formula  case  method  remark  mean polar displacement of Mg along a [Å]  mean polar displacement of Mg along b [Å]  mean polar displacement of Mg along c [Å]  ionic polarization from formal charges [μC/cm²]
NaCl-type MgO supercell (16 f.u.) with 2 B substituting for Mg and 1 Mg vacancy  lowest arrangement found, stress-free, space group Fmm2, pseudocubic axes a ≤ b ≤ c  r²SCAN+rVV10  not checked against measurements; includes local shifts around the defects  0.000  0.000  0.111  32.2